BaTiAs2O8 (C2/m) / MACE-MPA-0 (machine-learned potential) / ΔEf: -2.24 eV atom⁻¹
Mn3Co3Ni2 (Immm), (100) in-plane biaxial strain of +1% / HSE12s / D(E) averaged from about 0.2 eV below to about 0.2 eV above EF: 0.557 states/eV per atom / degree of spin polarisation around EF: -65.41 % / maximum spin magnetic moment on a single atom: 3.827 μ_B